Computed values

formula  case  functional  remark  result
bare RuAl(110)  C atom (in C10H8Co; bonded to 2 C and Co, and to 2 Ru of the surface; one of 2 alike) of reacted CoCp2 (split into C10H8Co (on Ru) and 2 × H (on Ru)), coverage 1.00 per nm²  PBEsol ΔSCF on r2SCAN+rVV10 geometries  its lab check passed, but had no case like this; other products may be lower  core-level C 1s binding energy (from the Fermi level, calibrated to one measured line) 284.61 eV
amorphous SiO2 with 4.1 Si-CH3 per nm²  C atom (in C4H10Al; bonded to 2 H, C and Al; one of 2 alike) of reacted AlEt3 (split into C4H10Al (on O) and C2H5 (on Si)), coverage 0.69 per nm²  HSE06 ΔSCF on r2SCAN+rVV10 geometries  its lab check passed, but had no case like this; one small patch, and a learned potential made the glass; other products may be lower  core-level C 1s binding energy (from the vacuum level of the adsorbate-free surface, calibrated to one measured line) 289.17 eV
HfO2(-111) (monoclinic, clean surface)  C atom (bonded to 3 H and N; C-N 1.48 Å) of intact adsorbed SiMe3(NMe2), areal coverage of 0.76 per square nanometer  PBEsol ΔSCF on r2SCAN+rVV10 geometries  its lab check passed, but had no case like this  core-level C 1s binding energy (from the vacuum level of the adsorbate-free surface, calibrated to one measured line) 290.96 eV
Mo(110) slab with a p(2×1) array of O adatoms in threefold-coordinated hollows (½ monolayer)  C atom (in CH3; bonded to 3 H, and to 3 Mo of the surface) of reacted AlMe3 (split into C2H6Al (on O) and CH3 (on Mo)), areal coverage of 0.89 per square nanometer  RPBE ΔSCF on r2SCAN+rVV10 geometries  its lab check passed, but had no case like this; other products may be lower  core-level C 1s binding energy (from the Fermi level, calibrated to one measured line) 283.80 eV
bare, unpassivated (110) InP  C atom (in C2H6N; bonded to 3 H and N; one of 2 alike) of the adsorbed product of the step Hf(NMe2)4 → Hf(NMe2)3* + NMe2*, areal coverage of 0.68 per square nanometer  HSE06 ΔSCF on r2SCAN+rVV10 geometries  its lab check passed, but had no case like this; the product may have lower forms  core-level C 1s binding energy (from the vacuum level of the adsorbate-free surface, calibrated to one measured line) 289.55 eV
W(110) (clean surface)  C atom (bonded to H, C and S, and to W of the surface; one of 2 alike) of intact adsorbed thiophene, areal coverage of 0.88 per square nanometer  PBEsol ΔSCF on r2SCAN+rVV10 geometries  its lab check passed, but had no case like this; at best metastable, as a reacted form is lower  core-level C 1s binding energy (from the Fermi level, calibrated to one measured line) 284.26 eV
Ir(111) surface with a 1/4 ML (2×2) oxygen overlayer in fcc hollow sites  C atom (bonded to 3 H and Si; C-Si 1.90 Å) of intact adsorbed SiMe4, areal coverage of 0.98 per square nanometer  RPBE ΔSCF on r2SCAN+rVV10 geometries  its lab check passed, but had no case like this  core-level C 1s binding energy (from the Fermi level, calibrated to one measured line) 283.18 eV
clean α-Al2O3(0001) surface  C atom (in C2H6N; bonded to 3 H and N; one of 2 alike) of reacted Ta(NMe2)5 (split into C8H24N4Ta (on Al and O) and C2H6N (on Al)), areal coverage of 0.73 per square nanometer  PBEsol ΔSCF on r2SCAN+rVV10 geometries  its lab check passed, but had no case like this; other products may be lower  core-level C 1s binding energy (from the vacuum level of the adsorbate-free surface, calibrated to one measured line) 289.98 eV
bare (100)-oriented germanium surface with asymmetric dimers in a primitive (2×2) pattern  C atom (bonded to H, N and C; one of 2 alike) of intact adsorbed pyridine, areal coverage of 0.78 per square nanometer  HSE06 ΔSCF on r2SCAN+rVV10 geometries  less sure, as electrons probably drifted into a level that the hole pulls down  core-level C 1s binding energy (from the vacuum level of the adsorbate-free surface, calibrated to one measured line) 290.80 eV
(111) surface of TiN with a full oxygen overlayer where the next nitrogen layer would lie and hydrogen on every third oxygen atom  C atom (in C6H18HfN3; bonded to 3 H and N; one of 6 alike) of the adsorbed product of the step O-H* + Hf(NMe2)4 → O-Hf(NMe2)3* + HNMe2, areal coverage of 1.08 per square nanometer  r2SCAN ΔSCF on r2SCAN+rVV10 geometries  its lab check passed, but had no case like this; an idealized termination; the product may have lower forms; the hole is probably overscreened in this small cell  core-level C 1s binding energy (from the Fermi level, calibrated to one measured line) 286.32 eV
gaseous iodomethane (CH3I)  C atom (bonded to 3 H and I), free molecule  PBEsol ΔSCF on r2SCAN+rVV10 geometries  -  core-level C 1s binding energy (from the vacuum level, calibrated to one measured line) 291.65 eV; core-level C 1s binding-energy shift (relative to C bonded to 4 H in gaseous CH4) 0.81 eV
Ta(110) (clean surface)  C atom (in C8H10O2Ru; bonded to 3 C and Ru; one of 2 alike) of the adsorbed product of the step Ru(dmbd)(CO)3 → Ru(dmbd)(CO)2* + CO* (dmbd = 2,3-dimethylbutadiene), areal coverage of 0.81 per square nanometer  RPBE ΔSCF on r2SCAN+rVV10 geometries  its lab check passed, but had no case like this; the product may have lower forms; a charge-transfer final state, so the main line may lie higher  core-level C 1s binding energy (from the Fermi level, calibrated to one measured line) 284.76 eV
Ru(0001)-(2×2) with 0.25 ML of O in hcp sites  C atom (bonded to 2 H and 2 C; one of 2 alike) of intact adsorbed Ru(EtCp)2, areal coverage of 0.99 per square nanometer  RPBE ΔSCF on r2SCAN+rVV10 geometries  its lab check passed, but had no case like this  core-level C 1s binding energy (from the Fermi level, calibrated to one measured line) 284.95 eV
silicon (100) surface (2×1) whose dimers each carry one hydrogen atom and one OH group, with all the groups on the same side of the row  C atom (in C3H6O2; bonded to 2 H and 2 C) of reacted EtCOOH (inserted into a surface Si-Si bond), areal coverage of 0.85 per square nanometer  HSE06 ΔSCF on r2SCAN+rVV10 geometries  other products may be lower  core-level C 1s binding energy (from the vacuum level of the adsorbate-free surface, calibrated to one measured line) 289.51 eV
a-InGaZnO4 with OH coverage of 6.9 nm⁻²  C atom (in a molecule with no bond to the surface; bonded to H, 2 C and Ru; one of 8 alike) of intact adsorbed Ru(EtCp)2, areal coverage of 0.86 per square nanometer  HSE06 ΔSCF on r2SCAN+rVV10 geometries  its lab check passed, but had no case like this; one small patch, and a learned potential made the glass; the surface is metastable, as it has a lower form  core-level C 1s binding energy (from the vacuum level of the adsorbate-free surface, calibrated to one measured line) 289.38 eV
gaseous tetraethoxotitanium (Ti(OEt)4)  C atom (bonded to 2 H, O and C; one of 4 alike), free molecule  HSE06 ΔSCF on r2SCAN+rVV10 geometries  -  core-level C 1s binding energy (from the vacuum level, calibrated to one measured line) 291.89 eV; core-level C 1s binding-energy shift (relative to C bonded to 4 H in gaseous CH4) 1.05 eV
bare CoSi2(111), ending in a Si-Co-Si trilayer  C atom (in C2H5; bonded to 3 H and C) of reacted ZnEt2 (split into C2H5Zn (on Co and Si) and C2H5 (on Si)), coverage 0.91 per nm²  PBEsol ΔSCF on r2SCAN+rVV10 geometries  its lab check passed, but had no case like this; other products may be lower  core-level C 1s binding energy (from the Fermi level, calibrated to one measured line) 283.91 eV
gaseous 1-ethylcyclopentadiene (EtCpH)  C atom (bonded to H and 2 C; C-C 1.35 to 1.50 Å), free molecule  r2SCAN ΔSCF on r2SCAN+rVV10 geometries  -  core-level C 1s binding energy (from the vacuum level, calibrated to one measured line) 289.66 eV; core-level C 1s binding-energy shift (relative to C bonded to 4 H in gaseous CH4) -1.18 eV; initial-state part of the C 1s shift (relative to C bonded to 4 H in gaseous CH4) 0.33 eV; final-state (screening) part of the C 1s shift (relative to C bonded to 4 H in gaseous CH4) -1.51 eV
bare Cu(111)  C atom (bonded to 2 H, C and Ga; one of 3 alike) of intact adsorbed GaEt3, coverage 1.14 per nm²  r2SCAN ΔSCF on r2SCAN+rVV10 geometries  its lab check passed, but had no case like this  core-level C 1s binding energy (from the Fermi level, calibrated to one measured line) 282.99 eV
bare Al(111)  C atom (bonded to 3 H and N; one of 8 alike) of intact adsorbed Hf(NMe2)4, coverage 0.91 per nm²  r2SCAN ΔSCF on r2SCAN+rVV10 geometries  its lab check passed, but had no case like this; the hole is probably overscreened in this small cell  core-level C 1s binding energy (from the Fermi level, calibrated to one measured line) 285.82 eV
bare, unpassivated (110) NiAl  C atom (bonded to 2 H and 2 C) of intact adsorbed CpH, areal coverage of 1.08 per square nanometer  PBEsol ΔSCF on r2SCAN+rVV10 geometries  its lab check passed, but had no case like this  core-level C 1s binding energy (from the Fermi level, calibrated to one measured line) 284.93 eV
gaseous tetraisopropoxohafnium (Hf(OiPr)4)  C atom (bonded to H, O and 2 C; one of 4 alike), free molecule  HSE06 ΔSCF on r2SCAN+rVV10 geometries  its lab check passed, but lacked some of these elements  core-level C 1s binding energy (from the vacuum level, calibrated to one measured line) 291.84 eV; core-level C 1s binding-energy shift (relative to C bonded to 4 H in gaseous CH4) 1.00 eV
clean anatase TiO2(101) surface  C atom (in C5HF6O2; bonded to O and 2 C; one of 2 alike) of reacted hexafluoroacetylacetone (enol) (split into C5HF6O2 (on Ti) and H (on O)), areal coverage of 0.86 per square nanometer  PBEsol ΔSCF on r2SCAN+rVV10 geometries  its lab check passed, but had no case like this; other products may be lower; less sure, as electrons probably drifted into a level that the hole pulls down  core-level C 1s binding energy (from the vacuum level of the adsorbate-free surface, calibrated to one measured line) 292.77 eV
hydroxyl-covered wurtzite-type ZnO(0001) bearing 5.6 bridge-bonded OH groups per square nanometer  C atom (in C2H5O3Zn; bonded to 2 H, C and Zn) of the adsorbed product of the step O-ZnEt* + O3 → O-Zn(CH2CH2-OOOH)* (earlier: ZnEt2 binds at O-H and loses Et as C2H6), areal coverage of 0.92 per square nanometer  PBEsol ΔSCF on r2SCAN+rVV10 geometries  its lab check passed, but had no case like this; the slab has an unscreened polarization field; the slab's own field lowers the top's lines by roughly 0.2 eV against the substrate's; the product may have lower forms  core-level C 1s binding energy (from the vacuum level of the adsorbate-free surface, calibrated to one measured line) 287.54 eV